[PBEsol] BaCo2Ga2 in I4/mmm: theoretical density = 6.865 g/cc, mean nearest-neighbour (NN) spacing = 2.547 Å, unit cell dimension a = 4.192 Å, length of lattice vector c = 10.87 Å, average distance from the Ga site to its 4 nearest neighbors = 2.330 Å
[r2SCAN] CaGaF₅ in Immm, no. 71: theoretical density = 3.376 g/cc, mean nearest-neighbour (NN) spacing = 1.928 Å, unit cell dimension a = 3.832 Å, b = 6.486 Å, length of lattice vector c = 8.105 Å, average distance from the Ca site to its 2 nearest neighbors = 2.198 Å